Computed values

Si2O(BO3)2 in Cm; r2SCAN+rVV10; net magnetic moment 0.00 μB/atom